Computed values

With r2SCAN+rVV10, we obtain for C₁₆H₁₆CaO₅S (Cmc2₁) a H 1s orbital occupancy per atom of 0.7, a H 1s-band center vs. VBM (occupied states) of -5.12 eV, a C 2p orbital occupancy per atom of 2.8, a C 2p-band center vs. VBM (occupied states) of -4.27 eV, an O 2p orbital occupancy per atom of 4.8 and an O 2p-band center vs. VBM (occupied states) of -2.53 eV.